Calculated properties

[DFT-r2SCAN] ScAlCO (space group P63mc), (21-30) surface: specific surface energy = 2.0 J/m2
[DFT-HSE06] Sc2TeS2 (space group Immm): calculated minimum direct energy gap = 2.13 eV, calculated fundamental gap including spin–orbit effects = 1.52 eV
[RPA on RPBE's orbitals, for r²SCAN's lowest face] HfCu2 (space group P6/mmm): RPA surface energy = 1.93 J/m2
[DFT-r2SCAN] SrNi2Al9 (space group P6/mmm): RMS Fermi velocity vF,rms = 6.39 10⁵ m/s, plasma frequency along the a axis = 3.92 eV, plasma frequency along the b axis = 3.92 eV, c-axis plasma frequency = 4.77 eV